According to r²SCAN+rVV10, the reaction O-Hf(OiPr)3* → O-HfH(OiPr)2* + Me2C=O (β-hydride elimination; following O-H* + Hf(OiPr)4 → O-Hf(OiPr)3* + iPrOH; the grafted Hf is bonded to one O and one OH of the surface) on α-cristobalite SiO2(101) with 4.9 single silanols per nm² (1.63 nm² cell) (remark: so low a frequency is only rough) has a lower bound for the imaginary frequency ν‡ at the saddle point of 64 1/cm.
According to r²SCAN+rVV10, an unsupported (111) nanosheet comprising 5 cationic layers of orthorhombic Pca21-HfO2 (polar c axis, 4 O adsorbed as peroxide per 45 Å² cell on each surface) (remark: not checked against measurements; the relaxation didn't fully converge; without spin, though a triplet is lower in r2SCAN+rVV10) has an effective co-ordination number of cation layer 1, counting inwards from the face with positive bound polarisation charge of 7.0, an effective co-ordination number of cation layer 2, counting inwards from the face with positive bound polarisation charge of 6.8, an effective co-ordination number of cation layer 3, counting inwards from the face with positive bound polarisation charge of 6.8, an effective co-ordination number of cation layer 4, counting inwards from the face with positive bound polarisation charge of 6.6 and an effective co-ordination number of cation layer 5, counting inwards from the face with positive bound polarisation charge of 6.9.
According to r²SCAN+rVV10, HNMe2 adsorbed on Si(111), with one F on each top Si atom (coverage 0.87 per nm², intact) (remark: an idealized termination) has a shortest N-Si bond length between adsorbate and surface of 2.00 angstrom, a largest Δr(C–N) upon adsorption of 0.037 angstrom and a largest Δr(C–H) upon adsorption of -0.013 angstrom.
At the optB88-vdW//rev-vdW-DF2 level, Ir(100): cyclo[CCHCHCHCHCH]* → cyclo[CCCHCHCHCH]* + H* (remark: not checked against measurements) shows a reaction energy at infinite separation of the adsorbed species of -0.32 eV.
At the r²SCAN ΔSCF on r²SCAN+rVV10 geometries level, an N atom (in C8H24HfN4; bonded to 2 C and Hf; one of 3 alike) of reacted Hf(NMe2)4 (turned into C8H24ClHfN4 (with Cl from the slab, on Si)) on Si0.5Ge0.5(100)-(2×1), with one Cl on each dimer atom (coverage 0.82 per nm²) (remark: its lab check passed, but had no case like this; one random arrangement of the alloy; other products may be lower) shows a binding energy E_b of the nitrogen 1s level with respect to the vacuum level of the surface without adsorbates (calibrated to one measured line) of 402.75 eV.
At the HSE06 hybrid DFT level, a Co-for-Hf substitution (Co_Hf) in zircon-type HfSiO4 (charge -1, spin 2, about C2v symmetry, nucleus: O with 1 Si at 1.63 Å, 1 Co at 2.03 Å and 1 Hf at 2.23 Å, 2.03 Å from the atom with the most spin, mean of 2 alike) (remark: the sign means little, as η is near 1) shows an electric quadrupole interaction constant eQV_zz/h of O-17 of 3.16 MHz and an asymmetry parameter η of 0.98.
At the DLPNO-CCSD(T)/CBS//B3LYP-D4 plus ωB97M-V/SMD solvation level, the aqueous-phase H2O2/HF oxidation of the Si–Si bond in a SiH2F-SiH3 cluster representing silicon (+3 explicit H2O, [preassociated etchant] = 1 M, one-step oxidation) (remark: this method missed its lab check) shows a free energy of the pre-reaction complex with respect to the isolated reactants at 25 °C of 27.6 kJ mol⁻¹, a relative Gibbs energy of the TS referenced to separated reactants (3 Si-O bonds formed, Si-Si bond broken, O-O bond broken, 4 H transferred, 25 °C) of 82.1 kJ mol⁻¹ and a free energy of the product complex with respect to the isolated reactants at 25 °C of -521.2 kJ mol⁻¹.
At the LAK on r²SCAN geometries level, an O atom (bonded to 1 In and 2 Ga; 2.83 Å from the defect) at interstitial H (charge -1; as H on metal; nearest metals Ga at 1.5 Å, Ga at 2.6 Å, Ga at 2.7 Å, In at 2.8 Å and Ga at 3.1 Å) in non-crystalline In-Ga oxide of metal composition In:Ga = 1:5 (remark: such values missed their lab check; a learned potential made the glass; usually not the lowest form at this charge; includes a lasting rearrangement of the glass) shows a ¹⁷O C_Q of 2.75 MHz.
At the PBEsol on HSE06 geometries level, Al on Zr's site next to Cl on O's site in monoclinic ZrO2 (P21/c) (charge -1, spin 1/2, on the O site with 3 Zr at a mean 2.09 Å, about C1 symmetry, nucleus: Zr with 7 O at 2.03 to 2.33 Å, 3.96 Å from the atom with the most spin) (remark: hardly checked against measurements for such a metal; the orbital term is left out, and may be large; the isotropic part lacks core polarization) shows a b(⁹¹Zr) (axial hf coupling, A∥ = a + 2b) of 1.21 MHz.
At the r2SCAN meta-GGA level, the Ag interstitial (Ag_i) in α-Al2O3 (R-3c, no. 167) (spin magnetic moments of 0 and 1 μB in charge states +1 and 0, respectively) (remark: the same atoms are lower as another defect; one charge is never the lowest (negative U); from an extrapolated curve; such values missed their lab check) shows a Franck–Condon shift d_FC in charge state 0, from the geometry of charge state +1 of 1.68 eV and a S_HR in charge state 0, from the geometry of charge state +1 of 44.
At the HISS level, the Ti-C pair (Ti_Si–C_Si) in β-Si3N4 (total magnetic moment 1 μB for q = +1 and 0 μB for q = 0, metastable configuration at q = 0) (remark: such values missed their lab check) shows a Franck–Condon shift d_FC in charge state +1, from the geometry of charge state 0 of 0.99 eV, a S_HR in charge state +1, from the geometry of charge state 0 of 14, a ħω_eff, charge state q = +1, along the +1/0 configuration coordinate of 63 meV, a Franck–Condon shift d_FC in charge state 0, from the geometry of charge state +1 of 1.04 eV, a S_HR in charge state 0, from the geometry of charge state +1 of 14 and a ħω_eff, charge state q = 0, along the +1/0 configuration coordinate of 69 meV.
According to r²SCAN+rVV10, an unsupported (101) nanosheet comprising 8 cationic layers of orthorhombic Pca21-Hf0.5Zr0.5O2 (P ∥ c, alternating Hf/Zr planes, 3 H2O(ads) per face and 1 H⁺ moved (P+ face → P− face) per 37 Å²) (remark: not checked against measurements; sensitive to the arrangement of H) has a vacuum level of the positively polarized surface relative to the negatively polarized surface of 0.00 eV.
According to LC-ωPBE-D3(BJ)/SMD//B3LYP-D4, the WO2(OH)-NHWO2OH + HF/H3O⁺ reaction (aq, W–N cleavage, cluster model of oxidized W nitride surface) (pathway with the new ligand coordinating to the metal first, 3 additional explicit waters, preformed etchant complex at 1 mol/L) (remark: this method missed its lab check; the metal has fewer neighbors than in many solids, so may react far more easily than its film; the metal may hold too few waters; ωB97M-V's barriers on metals are below measured ones; forms with a further bridge, which can be much lower, were left out) has a free energy of activation ΔG_act (25 °C, max. rise from reactants or any prior minimum) of 33.6 kJ mol⁻¹ and a log10(k_Eyring/s⁻¹) per bond at 25 °C with 1 mol/L pre-associated etchant of 6.9.
At the r²SCAN on HSE06 geometries level, the H-Li pair (H_i–Li_Mg) in magnesium oxide (MgO) (charge -1, spin 1/2, about C3v symmetry, nucleus: Mg with 1 H at 1.97 Å and 6 O at 2.10 to 2.14 Å, 1.97 Å from the atom with the most spin, mean of 3 alike) (remark: this charge is never the stable one) shows a ²⁵Mg nuclear quadrupole coupling constant of 0.91 MHz and a N↑ − N↓ in the atom's Voronoi cell of -0.001 electrons.
At the r²SCAN+rVV10 on rescaled rev-vdW-DF2 geometries level, H diffusion toward the bulk at the Mo(111) surface (9.7 hydrogen adatoms per square nanometer (5 per cell), all left on the surface but the most weakly bound, which moves from its best surface site to its best buried site no deeper than 2.15 Å) (remark: not checked against measurements) shows an overall energy barrier without zero-point correction of 1.24 eV.
According to r2SCAN meta-GGA, an ordered alloy with gallium at a site fraction x = 1/16 on the copper sublattice of Cu (Fm-3m, no. 225) (neutral Cu15Ga cell of space group Im-3m, uniaxial tension along [110], other stress components relaxed) has a ΔV/V_0 at 1% tensile strain of 0.3 %, a ΔV/V_0 at 2.5% tensile strain of 0.7 %, a ΔV/V_0 at 5% tensile strain of 1.2 %, a ΔV/V_0 at 6.2% tensile strain of 1.3 %, a ΔV/V_0 at 6.9% tensile strain of 1.4 % and a ΔV/V_0 at 7.5% tensile strain of 1.4 %.
At the DD-PBE0 on HSE06 geometries level, the F-Al pair (F_C–Al_Si) in 4H-SiC (4H polytype, charge +1, spin 1/2, on the hexagonal site of Si and the quasi-cubic site of C, about Cs symmetry, nucleus: Al with 3 C at 1.93 to 1.95 Å and 1 F at 1.95 Å, part of the defect, 3.43 Å from the atom with the most spin) (remark: this charge is never the stable one) shows a ²⁷Al nuclear quadrupole coupling constant (NQCC) of 27.1 MHz and a N↑ − N↓ in the atom's Voronoi cell of 0.024 electrons.
At the ωB97M-V without VV10//ωB97X-D3(BJ) level, gaseous Co(CO)2(NO)(NMe3) (name: dicarbonyl(nitrosyl)(trimethylamine)cobalt) (remark: not checked against measurements; spin-contaminated) shows a mean static electronic polarisability of 18.3 Å3.